DFT results

PBEsol run on monoclinic ordered Ge0.1Si0.9 (space group Cm, #8), Ga at the Si position (GaSi) (site 1 of 5), on 1 of 27 sublattice sites (remark: doubtful) finished: substitution energy E_sub = 0.51 eV
PBE+D3(BJ) run on hexagonal NbWS4 (space group P-6m2, #187), neutral missing S atom (VS) (next to 3 W), relative to the pure elements, supercell of 24 atoms finished: formation energy E_f = 3.78 eV
PBEsol+D3(BJ) run on BiSbTe3, Si at the Bi position (SiBi) in a sheet, dopant: Si, 25% (remark: doubtful: the moment doesn't fit the electron count, so bands are partly filled on this k-mesh) finished: total spin moment per cell = 0.730 Bohr magnetons, maximum site-projected spin moment = 0.089 Bohr magnetons
r²SCAN run on (110)-oriented cubic FeGa surface (space group Pm-3m, #221), slab thickness = 8.1 Å finished: density of electronic states g(E) within roughly 0.2 eV on either side of the Fermi level = 0.555 states/eV per atom, spin polarisation near the Fermi level = -49.99 %, maximum site-projected spin moment = 2.883 Bohr magnetons
SevenNet-l3i5 (machine-learned potential) run on Sr2H2ClBr (space group P4mm), S substituting for Cl, 1 in 4 finished: substitution energy E_sub = 1.82 eV
PBE run on SiO2, thin (0001)-oriented layer, roughly 7 angstroms thick finished: cell parameter a = 5.029 Å, unit cell dimension b = 8.711 Å, nearest-neighbor distance averaged over all atoms = 1.592 Å, distance between the outermost atomic planes = 6.651 Å
PBE+D3(BJ) run on In4TeSe2S (space group R3m), neutral In interstitial, 32-atom cell, from the pure elements (remark: doubtful) finished: formation energy E_f = 1.42 eV
PBE run on 1T-TaS2, isolated sheet, 2-layer-thick film finished: density of electronic states g(E) within roughly 0.2 eV on either side of the Fermi level = 0.486 states/eV per atom
LDA run on (100)-oriented tetragonal ordered YSc0.5In0.5N2 surface (space group I4/mmm, #139), slab thickness = 11.9 Å finished: EA = 3.32 eV
PET-OMat-S (machine-learned potential) run on diamond cubic Si, P at a substitutional site (PSi), on 1 of 54 sublattice sites finished: substitution energy E_sub = 0.07 eV
HSEsol run on β-Si3N4 finished: calculated largest Eg near the Fermi energy = 5.716 eV, calculated HOMO-LUMO energy gap ΔEHL = 5.716 eV [experiment: Si3N4 (amorphous): band gap = 5.0 eV (approximate value)]
HSE06@PBE run on (11-20)-oriented trigonal ordered AlAs0.5P0.5 surface (space group P3m1, #156), slab thickness = 7.8 Å finished: calculated smallest valence-to-conduction band gap at the same k-point = 2.443 eV